HSE06 gives Ti$_\text{i}$ in monoclinic HfO$_2$ in No. 14 (charge +1, spin 1/2, about Ci symmetry, nucleus: O with 4 Hf at 2.15 to 2.29 Å, 3.13 Å from the atom with the most spin, mean of 2 alike) a net p spin on the atom (in its PAW sphere) of 0.013 electrons.
scalar-relativistic r²SCAN gives an isolated Mo⁰–Ag⁰ atom pair (lowest electronic state found, spin-unrestricted) an expectation value of S² (2.2 Å apart) of 8.85 and an expectation value of S² (2.4 Å apart) of 8.89.